First-principles data

r²SCAN run on Cd₆S₃SeTe₂ [P3m1] finished: energy of formation = -0.69 eV per atom
HSE06 run on TiHf₂Ga [P4/mmm] (remark: doubtful) finished: mean Fermi velocity = 3.932 10⁵ m/s
r²SCAN run on ordered ZnS₀.₅Se₀.₂₅Te₀.₂₅ [I4̄2m] finished: energy of formation = -0.81 eV per atom
PBEsol run on rock-salt zirconium mononitride, applied [001]–[110] shear of +4.5% (remark: doubtful) finished: energy relative to the unstrained cell = 7.970 meV/atom
PET-OMat-S (machine-learned potential) run on Cu₃Ni [P6₃/mmc] finished: energy of formation = 0.02 eV per atom
PBEsol run on CdSbP [I2₁2₁2₁] finished: bulk modulus = 40 GPa
r²SCAN run on Ba₄AuZn [P4/mmm] finished: lowest optical phonon at the zone centre (negative if imaginary) = 18.33 cm⁻¹
WC run on NaZn₂GaO₄ [I4̄2m] finished: energy of formation = -1.71 eV per atom
r²SCAN run on NaAlI₄ (sodium tetraiodoaluminate) [I4̄] finished: lattice constant a = 7.195 Å, density = 3.255 g/cm³, mean distance to the nearest neighbour = 2.646 Å
PBEsol run on CuAgCdSiS₂Te₂ [C2] (remark: without LO-TO splitting) finished: top optical phonon = 437 cm⁻¹
PBEsol run on RaB2H6 [R3m] finished: lowest optical phonon at the zone centre (negative if imaginary) = 111.8 cm⁻¹, mean electronic relative permittivity = 3.412, long-wavelength refractive index (mean over directions) = 1.847, birefringence (extraordinary less ordinary index) = -0.017
PBEsol+D3(BJ) run on chalcostibite copper antimony disulfide finished: theoretical band gap = 0.75 eV [measured: optical gap = 1.5 eV (surface oxidised to antimony oxide, optical measurements)]
r²SCAN run on IrCuAl2 [Fm-3m] finished: volume = 13.3 Å³ per atom
r²SCAN run on chalcopyrite magnesium silicon nitride, ε_[110] = +4.5%, uniaxial finished: volume = 10.6 Å³ per atom
SevenNet-l3i5 (machine-learned potential) run on TiCu5 [Cmmm] finished: volume = 12.6 Å³ per atom
r²SCAN run on PdIn₂ [Fm3̄m] finished: energy of formation = -0.47 eV per atom